Simulation summary

RuCaNa₂O₄ (Imma, No. 74) / r²SCAN / electrons per atom (filled shells, Ru 4d): 6.0 / band centre from the valence band top (filled shells, Ru 4d): -3.39 eV / electrons per atom (filled shells, O 2p): 5.1 / band centre from the valence band top (filled shells, O 2p): -3.55 eV